Calculated properties

[DFT-HSE06] HfZrO4 (Pc), C on O's site next to Si on Hf's site, polar orthorhombic phase, Hf and Zr in alternate (001) planes, charge -1, spin 1/2, on the O site with 2 Hf and 2 Zr at a mean 2.19 Å, about C1 symmetry, nucleus: O with 2 Zr at 2.12 to 2.26 Å and 2 Hf at 2.15 to 2.29 Å, 2.79 Å from the atom with the most spin (remark: this charge is never the stable one): ¹⁷O principal hyperfine coupling constant (smallest in magnitude) = -5.31 MHz, principal component of A(¹⁷O) with the second-largest magnitude = -5.49 MHz, oxygen-17 hyperfine interaction tensor eigenvalue farthest from zero = -17.1 MHz, core correction A_1c to the ¹⁷O Fermi-contact hyperfine coupling = 2.73 MHz
[optB88-vdW//rev-vdW-DF2] Langmuir-Hinshelwood step hfac* + CH3OH* → Hhfac* + CH3O* on Ir(100), Hhfac: hexafluoroacetylacetone (enol), hfac: hexafluoroacetylacetonate (remark: the same calculation in rev-vdW-DF2 missed its lab check): activation barrier from reactants adsorbed at infinite separation = 0.38 eV
[DFT-r2SCAN] amorphous InGaZnO4 (cooled at 3 K/ps), O atom (bonded to 2 Ga and 2 Zn at 1.84 to 2.14 Å), defect-free, quenched sample 6 (remark: such values missed their lab check; a learned potential made the glass; the sign means little, as η is near 1): NQCC C_Q for ¹⁷O = -1.88 MHz, η (EFG) = 0.94
[HSE06 on r2SCAN geometries] amorphous indium zinc oxide with an atomic In:Zn ratio of 2:1, O atom (neighbours Zn at 2.04 Å (which has 4 O), In at 2.15 Å (6 O), In at 2.17 Å (5 O), In at 2.42 Å (6 O); 3.99 Å from the defect) at an O vacancy holding one H (charge +1; as H on metal; the missing O was bonded to 3 In; nearest metals In at 2.1 Å, In at 2.2 Å, In at 2.5 Å, Zn at 3.1 Å and Zn at 3.1 Å) (remark: such values missed their lab check; a learned potential made the glass): NQCC C_Q for ¹⁷O = 1.63 MHz, η (EFG) = 0.89
[r2SCAN ΔSCF on r2SCAN+rVV10 geometries] hydroxylated monoclinic HfO2(-111), with 2.3 terminal OH and 2.3 bridging OH per nm², O atom (bonded to C, and to 2 Hf of the surface) of intact adsorbed Cr(CO)6, coverage 0.76 per nm² (remark: its lab check passed, but had no case like this; a bond of the surface opens): O 1s BE shift from the substrate line (initial-state part only) = 1.06 eV
[RPBE on rescaled r2SCAN geometries] OsAl (Pm-3m), He in an interstitial position, lowest-energy site, He coordinated by 2 Os and 4 Al, relative to He gas (remark: not checked against measurements): dissolution energy neglecting zero-point vibrations = 4.99 eV, solution energy E_sol with r²SCAN ZPE = 5.08 eV
[r2SCAN on HSE06 geometries] cassiterite (SnO2), substitutional Hg impurity at the Sn site, charge 0, spin 1, about D2h symmetry, nucleus: O with 2 Sn at 2.04 Å and 1 Hg at 2.13 Å, 2.13 Å from the atom with the most spin, mean of 2 alike (remark: in a test radical the isotropic part was over 25% off the all-electron value): isotropic ¹⁷O HFCC = -39.8 MHz, ¹⁷O anisotropic hfi parameter (A∥ − a)/2 = -16.7 MHz
[r2SCAN+rVV10] Sb_n cluster (n = 6) on a 4H-SiC(0001) slab with all top Si atoms singly H-terminated, most favorable lying-down configuration (remark: the flat form isn't level): minimum Sb-Sb interatomic distance in the cluster = 2.67 Å, d_min to surface H = 3.11 Å, cluster net charge from Bader analysis = 0.07 e, net spin magnetisation of the cluster by Hirshfeld partitioning = 0.1 Bohr magnetons, cluster–substrate binding energy excluding the relaxation of the detached cluster (positive = bound) = 0.78 eV
[rev-vdW-DF2] Sc(MeCp)3 adsorbed on Al/Sc-terminated Al3Sc(111) precovered with 2.5 CH3CH(CH2)CH3 per nm², 2.03 nm² cell: net Bader charge of the adsorbate = -0.23 e, work function change upon adsorption, ΔΦ = -0.70 eV, maximum harmonic vibrational wavenumber of the adsorbate = 3152 1/cm
[PBEsol on r2SCAN geometries] TiN(111)/amorphous HfO2/TiN(111) with an excess of 5.2 O atoms nm⁻², model's 17 O atoms bonded to three Ti and one Hf in the amorphous HfO2 in a stack (remark: atoms' shifts narrowly missed their lab check; one small model of the interface; the stack has a lower, rebuilt form; the shift's zero is unsure by a few tenths of an eV): mean initial-state ΔE_B(O 1s) relative to the mean E_B at 3–5.5 Å from the metal in amorphous HfO2 = -0.01 eV, minimum O 1s initial-state CLS with respect to the average line position 3–5.5 Å from the metal in a-HfO2 = -0.28 eV, maximum initial-state ΔE_B(O 1s) relative to the mean E_B at 3–5.5 Å from the metal in amorphous HfO2 = 0.47 eV
[PBE0-D3(BJ)//ωB97X-D3(BJ)] gaseous CrCp(CO)2(NO), name: dicarbonyl(cyclopentadienyl)(nitrosyl)chromium (remark: not checked against measurements): negative-ion vertical detachment energy = 1.64 eV
[HSE06-D3(BJ)//r2SCAN+rVV10 with a CCSD(T) cluster correction] a-SiO2 surface at a coverage of 4.1 F nm⁻², etch step (*O)SiF3 + H2O(g) → *OH + SiF3(OH)(g) (H2O breaking the last Si-O back bond; once the site has reacted with 2 HF), initial coordination shell of the reacting Si: 3 F at 1.56, 1.57 and 1.57 Å plus 1 O at 1.60 Å, scissile bond 1.60 Å, supercell area 1.45 nm² (remark: not checked against measurements; one patch of a glass that a learned potential made; one site of one small amorphous model; the surface is metastable, as it has a lower form): initial-state adsorption energy E_ad (negative for binding) = -0.55 eV, ΔE (separated reactants → separated products) = 0.38 eV, reaction energy from separated reactants to adsorbed products = -0.21 eV, E_des of the gaseous product = 0.58 eV
[DFT-r2SCAN] c-BN, substitutional Cr impurity at the B site, M_tot = 2 μ_B at q = +1, M_tot = 3 μ_B at q = 0 (remark: such values missed their lab check): PL FWHM (0 K, electron capture, initial charge +1) = 0.50 eV, FWHM at 0 K of the luminescence from hole capture by a centre of charge 0 = 0.53 eV
[ωB97X-D3(BJ)] gaseous W(CO)4(NMe3), name: tetracarbonyl(trimethylamine)tungsten: net Hirshfeld charge on the W atom = 0.11 e, minimum Hirshfeld charge on a single CO ligand = -0.15 e, maximum Hirshfeld ligand charge q_max(CO) = -0.07 e, Hirshfeld charge on the NMe3 ligand = 0.32 e
[RPBE//r2SCAN+rVV10] LiF (100) surface, ligand transfer F* + HI → I* + HF, which hands I to a top Li atom (originally bonded to 5 F), simulation cell with a 1.18 nm² cross-section parallel to the surface (remark: not checked against measurements): binding energy of the reactant on the surface before reaction (negative if bound) = 0.06 eV
[PBE0-D3(BJ)//ωB97X-D3(BJ)] GeCl3OCH3 + CH3OH → GeCl2(OCH3)2 + HCl (gas-phase protonolysis) (remark: the same calculation in ωB97M-V missed its lab check on activation energies): enthalpy barrier at 298 K with respect to the free reactants on the singlet potential energy surface = 54.0 kJ mol⁻¹